DFT results

1. cassiterite (SnO2), In_Sn-N_O associate, charge +3, spin 1/2, about C1 symmetry, nucleus: Sn with 6 O at 2.02 to 2.35 Å, 3.38 Å from the atom with the most spin: HSE (remark: the isotropic part lacks core polarization) isotropic component of the tin-119 hyperfine tensor -36.2 MHz, anisotropic ¹¹⁹Sn hyperfine coupling constant b (A∥ = a + 2b) -2.58 MHz